According to r²SCAN+rVV10, C16H28Cl2Pt in P-1, No. 2 has a mean electron mass of 11.00 m_e.
At the r²SCAN level, Sc6AlSb2 (scandium aluminum antimonide) in P-62m, No. 189 shows a mean Bader basin volume (Sc) of 14.8 Å³, a mean Bader basin volume (Al) of 38.2 Å³ and a mean Bader basin volume (Sb) of 41.4 Å³.
According to r²SCAN, TaRh2Zn in I4/mmm has a mean Bader charge (Ta) of 1.51 e, a mean Bader charge (Rh) of -0.88 e and a mean Bader charge (Zn) of 0.25 e.
At the r²SCAN+rVV10 shifted to the HSE06 gap level, C12H2F8N2 in P21/c, No. 14 shows a refractive index at long wavelengths of 1.85, an electronic permittivity of 3.41, a refractive index at 589 nm of 1.97, a birefringence at long wavelengths of 0.679, a birefringence at 589 nm of 0.864 and a Abbe number of 6.8.
At the r²SCAN level, Li3PtIn3O8 (lithium platinum indium oxide) in R-3m, No. 166 shows a field gradient Vzz (Li) of 0.104 ×10²¹ V/m², a field gradient's asymmetry (Li) of 0.44, a quadrupole coupling size (Li) of 0.101 MHz, a highest NQR line (Li) of 0.052 MHz, a field gradient Vzz (In) of 8.33 ×10²¹ V/m² and a field gradient's asymmetry (In) of 0.03.
According to r²SCAN, intermetallic Ta3Pd2Pt2 in Cmmm, No. 65 has an electrons per atom (filled shells, Ta 5d) of 3.9, a band centre from the Fermi level (filled shells, Ta 5d) of -2.60 eV, an electrons per atom (filled shells, Pd 4d) of 9.2, a band centre from the Fermi level (filled shells, Pd 4d) of -3.61 eV, an electrons per atom (filled shells, Pt 5d) of 8.8 and a band centre from the Fermi level (filled shells, Pt 5d) of -4.20 eV.
According to r²SCAN, intermetallic CaAuInGa in Cmc21, No. 36 has an interband ε2 (3 eV) of 16 and an interband ε2 (5 eV) of 4.8.
At the r²SCAN+rVV10 level, CsYbS2 (cesium ytterbium sulfide) in P63/mmc, No. 194 shows a mean Bader charge (Cs) of 0.78 e, a mean Bader charge (Yb) of 1.88 e and a mean Bader charge (S) of -1.33 e.
At the r²SCAN level, Mn5PdS8 (manganese palladium sulfide) in F-43m, No. 216 shows a net moment of 0.64 μB/atom.
At the r²SCAN level, intermetallic Ti2NiAl in P4/mmm, No. 123 shows a permittivity at 633 nm (ε1) of 4.8 and a permittivity at 633 nm (ε2) of 23.
At the r²SCAN level, intermetallic TaPd6In in P4/mmm, No. 123 shows a permittivity at 633 nm (ε1) of 6.1 and a permittivity at 633 nm (ε2) of 36.
At the r²SCAN+rVV10 level, Rb2TlCu2Cl6 in P-1 shows a states at Fermi level with spin-orbit coupling of 0.46 per eV per atom.
At the r²SCAN+rVV10 level, Cs2Cu2TiSe4 (cesium copper titanium selenide) in P42/mcm, No. 132 shows an energy above hull of 0.0 meV/atom, a cohesive energy of 3.99 eV/atom and a density of 5.20 g/cm³.
According to r²SCAN+SOC, NiRh3Pt4 in C2/m has a magnetic anisotropy constant of 1.84 MJ/m³, a magnetic anisotropy energy of 1.3 meV per magnetic atom, a magnetic anisotropy field of 15 T, a magnetic hardness parameter of 5.08, a bound on the energy product of 18 kJ/m³ and a spin magnetisation of 0.30 T.
At the r²SCAN+rVV10 level, CsZn2Br5 (cesium zinc bromide) in P21/m, No. 11 shows an electrons per atom (filled shells, Cs 5p) of 6.0, a band centre from the valence band top (filled shells, Cs 5p) of -6.38 eV, an electrons per atom (filled shells, Zn 3d) of 10, a band centre from the valence band top (filled shells, Zn 3d) of -5.71 eV, an electrons per atom (filled shells, Br 4p) of 5.6 and a band centre from the valence band top (filled shells, Br 4p) of -1.42 eV.
According to r²SCAN, PdPtAu4 in Amm2 has an energy of formation of -0.01 eV/atom.